First-principles data

1. InI(1 0 0) (space group Cmcm), 9.5 Å thick: r²SCAN+D4 electron affinity 3.37 eV
2. InGaSe2, Pb substituting for In in a sheet, 1 in 9: HSE06 (remark: doubtful) electron affinity 4.51 eV
3. alpha-MoO3, nanosheet, 2L: optB88-vdW electron affinity 6.98 eV; vs expt.: MoO3 (Pnma): electron affinity = 6.4 eV
4. AlN(1 1 0) (space group F-43m), 4.7 Å thick: SCAN electron affinity 3.45 eV; vs expt.: AlN (P63mc): electron affinity = 1.9 eV
5. GeBiSbTe4 (space group R3m), nanosheet, 1 ML: rev-vdW-DF2 (remark: doubtful) electron affinity 5.02 eV
6. Cd2MgSe3(1 0 0) (space group I-4m2), 4.3 Å thick: HSE06@PBE electron affinity 3.48 eV
7. wurtzite GaP(10-10), 13.5 Å thick: HSE06@PBE electron affinity 3.56 eV; vs expt.: GaP (F-43m): electron affinity = 3.7 eV
8. InGaZnO4 (space group R3m), (11-20) surface, 5.0 Å film: PBEsol+D3(BJ) electron affinity 4.61 eV